Calculated properties

Calculations on dicobalt hexacarbonyl tert-butylacetylene adsorbed on bare Rh(111) (coverage 1.01 × 10¹⁴ cm⁻², molecular state) with r²SCAN+rVV10 (remark: at best metastable, as a reacted form is lower in r2SCAN+rVV10) yield a closest bonding distance of adsorbate O to surface Rh of 2.19 Å, a closest bonding distance of adsorbate C to surface Rh of 1.93 Å, a largest adsorption-induced change in Co-Co bond length of 0.203 Å, a largest-magnitude change in Co-C bond length on adsorption (signed) of 0.177 Å and a largest-magnitude change in C-O bond length on adsorption (signed) of 0.089 Å.